Simulation summary

1. Cu3S2Se (P3m1), at 3 GPa: PET-OMat-S (machine-learned potential) incompressibility 93 GPa
2. tetragonal AuLaSi (I41md): SevenNet-0 (machine-learned potential) incompressibility 89 GPa